DFT results

According to GGA-PBEsol, Mn at the Σ3(112)[11̄0] symmetric tilt GB in fcc Cu (solute in place of Cu, solute density per area 3.19 nm⁻²) has a moment on the Mn solute atom of 3.59 μ_B.
According to LDA, Mn substituting for Ru at the Σ9 (221)[1-10] symmetric tilt grain boundary in CsCl-type RuAl (3.75 solute atoms per nm²) has a moment on the Mn solute atom of 2.98 μ_B.
According to GGA-PBEsol, substitutional Mn (Ni site) at the (101) twin boundary of NiSi in the MnP structure (solute coverage 0.99 atoms/nm²) (remark: a lower structure may exist; the solute's site lies off the boundary plane) has a moment on the Mn solute atom of 2.83 μ_B.